DFT results

amorphous SiO2 (densified), one HCl molecule, at one cell's bottleneck, in a ring of 8 Si and 8 O atoms, centred 1.77 Å from the nearest atom of the undisturbed glass, closest contact H to O 1.71 Å
functional: r²SCAN+rVV10
remark: the glass is a bond-switching model; for the intact gas, which may also react with the glass
hop length: 6.5 Å
greatest start-to-end displacement of an atom of the glass matrix in the activated hop: 0.6 Å
ΔE‡ for that one hop from the shallower to the deeper site (coarser settings): 0.78 eV
diffusion barrier of that individual hop from its more stable site, with coarser settings: 2.20 eV

p-OSG (SiCOH) with 2 CH3 per 3 Si (cell composition Si27C18O45H54), one CO2 molecule, at one cell's bottleneck, centred 2.25 Å from the nearest atom of the undisturbed glass, closest contact O to H 2.63 Å
functional: r²SCAN+rVV10
remark: the glass is a bond-switching model; the gas only turns or shifts at the saddle; the top is approximate, as no saddle converged
hop length: 0.2 Å
greatest start-to-end displacement of an atom of the glass matrix in the activated hop: 0.3 Å
ΔE‡ for that one hop from the shallower to the deeper site (coarser settings): 0.01 eV
diffusion barrier of that individual hop from its more stable site, with coarser settings: 0.02 eV

borophosphosilicate glass with three B and two P to 14 Si (modelled as Si28B6P4O75), one CH4 molecule, at one cell's bottleneck, centred 2.88 Å from the nearest atom of the undisturbed glass, closest contact H to O 2.45 Å
functional: r²SCAN+rVV10
remark: the glass is a bond-switching model; bonds of the glass change; the gas only turns or shifts at the saddle; counted from a lower form of the glass
hop length: 0.1 Å
greatest start-to-end displacement of an atom of the glass matrix in the activated hop: 2.1 Å
ΔE‡ for that one hop from the shallower to the deeper site (coarser settings): 0.90 eV
diffusion barrier of that individual hop from its more stable site, with coarser settings: 1.17 eV

low-k organosilicate glass (SiCOH) with a 1:1 CH3:Si ratio (Si22C22O33H66 supercell), one H2 molecule, at one cell's bottleneck, centred 2.02 Å from the nearest atom of the undisturbed glass, closest contact H to H 2.34 Å
functional: r²SCAN+rVV10
remark: the glass is a bond-switching model
hop length: 3.2 Å
greatest start-to-end displacement of an atom of the glass matrix in the activated hop: 0.6 Å
ΔE‡ for that one hop from the shallower to the deeper site (coarser settings): 0.00 eV
diffusion barrier of that individual hop from its more stable site, with coarser settings: 0.18 eV